## α-cristobalite SiO2(101) with 4.9 single silanols per nm², reaction O-Y(MeCp)2* + H2O → O-Y(MeCp)(OH)* + MeCpH (co-reactant's ligand exchange; following O-H* + Y(MeCp)3 → O-Y(MeCp)2* + MeCpH; the grafted Y is bonded to one O and one OH of the surface), 1.63 nm² cell
HSE06-D3(BJ)//r2SCAN+rVV10 results
lowest unoccupied level of the slab (after the step, with any gaseous product gone, relative to vacuum): -1.57 eV